Calculated properties

Q: What does DFT-PBEsol give for the (110) facet of iron nickel boride (Fe₃NiB₂) in Fmm2 (film 5.4 angstroms in thickness)?
A: The work function is 4.50 eV.

Q: What does DFT-PBE give for the (100) surface of FeCoB2 in Pmn21 (6.0 Å film)?
A: The work function is 5.00 eV.

Task: estimate the DFT-PBEsol result for a (110) film of LaAu (about 10 Å thick, with Y for the outermost La).
Answer: work function 3.32 eV

Task: estimate the DFT-PBEsol result for the (010) surface of IrAgTe4 in P21/c (9.9 Å film).
Answer: work function 4.58 eV

Q: What does r²SCAN+D3(BJ) give for the intermetallic HfRh₃(111) surface in Pm3̄m (film 11.2 angstroms in thickness)?
A: The work function is 4.54 eV.

Task: estimate the r²SCAN+SOC result for the BCLa(100) surface in I4mm (film 6.0 angstroms in thickness).
Answer: work function 3.39 eV

Q: What does PBE+D3(BJ) give for a two-dimensional structure of BiS₂Se₂Ta in Cm (layer count 2) (remark: doubtful)?
A: The work function is 5.64 eV.

Q: What does RPBE give for a (101̄0)-oriented slab of Nb₂C (niobium subcarbide) (approximately 8 Å thick)?
A: The work function is 3.12 eV.